Simulation summary

lithium vanadium oxyfluoride, film, in (100) orientation,, approximately 9 Å thick, indexed in the ordered unit cell, with Ni on the outermost V sites / DFT (LDA) / density of states within about 0.2 eV of the Fermi level 0.369 states/eV per atom / spin polarisation near the Fermi level -8.74 % / largest spin moment on one atom 1.034 μB
orthorhombic TaW (Cmmm, no. 65), (010) surface, 6.9 Å thick / DFT-PBE / density of states within about 0.2 eV of the Fermi level 0.941 states/eV per atom
monoclinic HfTiSi₂ (P2₁/m, no. 11), (010) surface, 5.6 Å thick / DFT-PBE / density of states within about 0.2 eV of the Fermi level 0.509 states/eV per atom
α-zirconium monosilicide (Pnma, no. 62), (100) surface, 3.5 Å thick / DFT-PBEsol / density of states within about 0.2 eV of the Fermi level 0.917 states/eV per atom
cubic LiPd₂Cu (Fm3̄m, no. 225), (110) surface, 4.2 Å thick / DFT (LDA) (remark: doubtful) / density of states within about 0.2 eV of the Fermi level 0.612 states/eV per atom
cubic PbBi (Fm3̄m, no. 225), (001) surface, 12.8 Å thick / WC (remark: doubtful) / density of states within about 0.2 eV of the Fermi level 0.597 states/eV per atom
alpha-titanium (P6₃/mmc, no. 194), (0001) surface, 4.6 Å thick / SCAN / density of states within about 0.2 eV of the Fermi level 1.991 states/eV per atom
FeB-type hafnium monosilicide (Pnma, no. 62), (100) surface, 10.2 Å thick / DFT (LDA) (remark: doubtful: the k-mesh, or the interpolation on it, may be too coarse) / density of states within about 0.2 eV of the Fermi level 0.468 states/eV per atom
trigonal Au₅CuSn₆ (P3̄m1, no. 164), (101̄0) surface, 11.2 Å thick / PBE+D3(BJ) / density of states within about 0.2 eV of the Fermi level 0.490 states/eV per atom
γ-TiCu (P4/nmm), (001) surface, 5.9 Å film / DFT-PBEsol / density of states within about 0.2 eV of the Fermi level 2.369 states/eV per atom
orthorhombic NbTiO₄ (Cmmm, no. 65), (100) surface, 6.6 Å thick / DFT-PBEsol / density of states within about 0.2 eV of the Fermi level 0.460 states/eV per atom
delta-hafnium nitride, (001) surface, 13.5 Å thick / rVV10 / density of states within about 0.2 eV of the Fermi level 0.303 states/eV per atom
cubic Co₂FeAl (Fm3̄m, no. 225), (110) surface, 8.0 Å thick / WC / density of states within about 0.2 eV of the Fermi level 0.709 states/eV per atom / spin polarisation near the Fermi level -28.65 % / largest spin moment on one atom 2.768 μB
orthorhombic Nb₂WMo₃ (Cmm2, no. 35), (010) surface, 6.8 Å thick / DFT-PBE / density of states within about 0.2 eV of the Fermi level 0.968 states/eV per atom
PdAu, film, in (110) orientation,, ~10 Å slab cut parallel to {100} of the cubic parent structure, with Pt occupying the outermost Au sites / DFT-PBEsol / density of states within about 0.2 eV of the Fermi level 1.463 states/eV per atom
rock-salt YSb (Fm-3m), (001) surface, 18.4 Å film / DFT-PBE / density of states within about 0.2 eV of the Fermi level 0.123 states/eV per atom
TaMoS4 (Pm), sheet, 2 layers / DFT (LDA) / density of states within about 0.2 eV of the Fermi level 0.478 states/eV per atom
tetragonal NdRh₂Si₂ (I4/mmm, no. 139), (100) surface, 6.0 Å thick / DFT-PBEsol / density of states within about 0.2 eV of the Fermi level 0.657 states/eV per atom
tetragonal TaVC₂ (P4/mmm, no. 123), (110) surface, 10.8 Å thick / WC / density of states within about 0.2 eV of the Fermi level 0.516 states/eV per atom
WGeSi (I4mm), (100) surface, 9.8 Å film / optB86b-vdW / density of states within about 0.2 eV of the Fermi level 0.562 states/eV per atom
Al4C2Si (R-3m), (11-20) surface, 8.9 Å film / vdW-DF-cx / density of states within about 0.2 eV of the Fermi level 0.074 states/eV per atom
hexagonal BiCu (P6₃/mmc, no. 194), (112̄0) surface, 8.8 Å thick / WC / density of states within about 0.2 eV of the Fermi level 0.353 states/eV per atom
orthorhombic TaNbB₂ (Amm2, no. 38), (010) surface, 9.8 Å thick / DFT-PBEsol / density of states within about 0.2 eV of the Fermi level 0.506 states/eV per atom
FeSb2, (010) film, about 10 Å thick, with Sn for the outermost Sb / revPBE / density of states within about 0.2 eV of the Fermi level 0.851 states/eV per atom / spin polarisation near the Fermi level -37.09 % / largest spin moment on one atom 2.218 μB
CoAg, film, in (112̄0) orientation,, roughly 8 Å in thickness, outermost Ag sites occupied by Cu / RPBE / density of states within about 0.2 eV of the Fermi level 0.952 states/eV per atom / spin polarisation near the Fermi level -66.15 % / largest spin moment on one atom 1.802 μB
orthorhombic MgInAl₂Si₂ (Pmn2₁, no. 31), (100) surface, 7.9 Å thick / DFT-PBE / density of states within about 0.2 eV of the Fermi level 0.417 states/eV per atom
monoclinic IrCu₅Al₄ (C2/m, no. 12), (010) surface, 6.0 Å thick / DFT (r2SCAN) / density of states within about 0.2 eV of the Fermi level 0.399 states/eV per atom
Ta3Ga2, (100) film, about 10 Å thick, with Pb for the outermost Ga / DFT (LDA) / density of states within about 0.2 eV of the Fermi level 0.621 states/eV per atom
monoclinic PtSSe (C2/m, no. 12) / optB86b-vdW (remark: doubtful) / density of states within about 0.2 eV of the Fermi level 0.122 states/eV per atom
tetragonal SrCu₂As₂ (I4/mmm, no. 139), (100) surface, 4.1 Å thick / DFT (r2SCAN) / density of states within about 0.2 eV of the Fermi level 0.435 states/eV per atom
orthorhombic CoNi₂Si₆ (Immm, no. 71) / vdW-DF-C09 / density of states within about 0.2 eV of the Fermi level 0.145 states/eV per atom
cubic platinum (Fm3̄m, no. 225), (001) surface, 4.0 Å thick / WC+SOC / density of states within about 0.2 eV of the Fermi level 1.758 states/eV per atom